Computed values

When Co<sub>3</sub>GaAl<sub>2</sub> (P4/mmm) is calculated with r²SCAN, the unscreened plasma energy of free electrons is 3.94 eV, the sunlight absorbed by an opaque piece is 48 %, the daylight through a 10 nm film is 28 % and the mean interband ε2 from 800 to 2500 nm is 22.
We ran r²SCAN on Tm<sub>4</sub>Ni<sub>13</sub>C<sub>4</sub> (Cmmm) and found that its elastic constant (C44) is 61.6 GPa, its elastic constant (C55) is 58.7 GPa and its elastic constant (C66) is 87.7 GPa.
When RbPa2SbS8 (Cm) is calculated with r2SCAN+rVV10, the energy above hull is 2 meV/atom, the cohesive energy is 4.83 eV/atom, the density is 5.07 g/cm³ and the formation energy with spin-orbit coupling is -1.342 eV/atom.
When Ba5Ag6 (Cmmm) is calculated with r²SCAN, the shear modulus is 11.7 GPa, the Young's modulus is 30.1 GPa, the Poisson ratio is 0.29, the density is 5.78 g/cm³, the hydrostatic bulk modulus is 23.8 GPa and the universal anisotropy index is 0.29.